Simulation summary

amorphous oxide of In and Zn in the atomic ratio 1:3, O atom (bonded to 1 In and 3 Zn; 3.19 Å from the defect) at an O vacancy (charge +2; the missing O was bonded to 1 In and 3 Zn; nearest metals Zn at 2.1 Å, In at 2.2 Å, Zn at 2.3 Å, Zn at 2.4 Å and In at 3.4 Å) by r²SCAN (remark: such values missed their lab check; a learned potential made the glass; includes a lasting rearrangement of the glass) -> ¹⁷O QCC (C_Q) -1.79 MHz, electric field gradient asymmetry parameter 0.35
amorphous InGaZnO4 (a-InGaZnO4), O atom (bonded to 2 Ga and 1 Zn; 3.91 Å from the defect) at an O vacancy holding two H (charge +2; as one H on metal and a hydroxyl; the missing O was bonded to 2 In and 1 Ga; nearest metals Ga at 1.8 Å, In at 2.1 Å, In at 3.0 Å, Ga at 3.7 Å and Ga at 3.7 Å) by LAK on r2SCAN geometries (remark: such values missed their lab check; a learned potential made the glass) -> ¹⁷O QCC (C_Q) 5.09 MHz
a-In–Ga–Zn–O with cation ratio In:Ga:Zn = 5:1:6, O atom (bonded to 1 In and 3 Zn; 2.65 Å from the defect) at an O vacancy holding one H (charge +1; as H on metal; the missing O was bonded to 2 In and 2 Zn; nearest metals Zn at 2.2 Å, In at 2.2 Å, Zn at 2.6 Å, Zn at 2.6 Å and In at 2.7 Å) by HSE06 on r2SCAN geometries (remark: such values missed their lab check; a learned potential made the glass) -> ¹⁷O QCC (C_Q) -2.65 MHz
a-In–Ga–Zn–O with cation ratio In:Ga:Zn = 4:2:3, O atom (bonded to 3 In and 1 Zn at 2.00 to 2.32 Å), defect-free quenched configuration #5 by r²SCAN (remark: such values missed their lab check; a learned potential made the glass) -> ¹⁷O QCC (C_Q) 3.11 MHz, electric field gradient asymmetry parameter 0.25